First-principles data

rhombohedral PdAu₂Sn₄ (R3̄m), +2% [0001] uniaxial strain by HISS+SOC => volume 23 Å³ per atom
CdIr2Sn2 (P-3m1), +3% biaxial strain in the (0001) plane, other dimensions held by DFT-PBEsol => lowest optical phonon at the zone centre (negative if imaginary) 66.02 cm⁻¹